Computed values

Ag₂SiTeSe₂ (Cmc2₁, No. 36) was studied in PBEsol, where its effective mass of electrons equals 0.08 m_0.

Within SevenNet-l3i5 (machine-learned potential), K₄Ge₄As₂SbP (Cm, No. 8) is found to have a formation energy of -0.30 eV/atom.

Within r2SCAN+D3(BJ), NbSe₂ (R3m, No. 160) is found to have a formation energy of -0.98 eV/atom.

Within SOGGA, ordered Al₀.₅Ga₀.₅ (Amm2, No. 38) (m/n superlattice, m = 1, n = 1) is found to have an average volume per atom of 17.2 Å^3/atom.

Zr₈Rh₂FeNi (P422, No. 89) (m/n superlattice, m = 1, n = 1) was studied in r2SCAN, where its density of states within about 0.4 eV of the Fermi energy equals 1.150 states/eV per atom.

CaCoAuSiGe (P-4m2, No. 115) (m/n superlattice, m = 2, n = 2) was studied in PET-OMat-S (machine-learned potential), where its average volume per atom equals 17.9 Å^3/atom.

Within vdW-DF3-opt2, RhIn₂ (P4/mmm, No. 123) is found to have a density of states within about 0.4 eV of the Fermi energy of 0.506 states/eV per atom.

Within HISS, ScCoBC (Pmm2, No. 25) (m/n superlattice, m = 1, n = 1) is found to have an average volume per atom of 10.9 Å^3/atom.

TaWRu₄In₂ (P-3m1, No. 164) (m/n superlattice, m = 3, n = 3) was studied in r2SCAN, where its density of states within about 0.4 eV of the Fermi energy equals 0.778 states/eV per atom.

Within PBEsol, Sc₆In₂CN (P4/mmm, No. 123) (m/n superlattice, m = 1, n = 1) is found to have a formation energy of -0.99 eV/atom.

Bi2Se2ICl (P3m1) (1 + 1 superlattice) was studied in HSE06+D3(BJ), where its formation energy equals -0.66 eV/atom.

Within HSEsol, an ultrathin sheet of CoSe (two monolayers stacked with a 180° twist, selenium above cobalt) is found to have a calculated electronic band gap of 0.00 eV.